DFT results

PBEsol0 run on ordered Ba0.5Sr0.5ZrO3 (#25), under uniaxial strain of -3% in the [001] direction finished: calculated minimum direct band gap = 5.705 eV